Simulation summary

Compound	Symmetry	Case	Theory	Energy gap from paramagnetic DMFT [eV]	m*/m_DFT from DMFT	Sommerfeld constant per formula unit calculated within DMFT [mJ/(mol K²)]	Largest long-time local moment (z component, paramagnetic DMFT) [μB]	Maximum root-mean-square z component of the instantaneous local moment in DMFT [μB]
ScTiN2	P4/mmm	double counting: fixed, bands: r2scan, kelvin: 600	r2SCAN+DMFT at 600 K with a fixed double counting, paramagnetic	0.0	1.17	3.0	0.09	1.42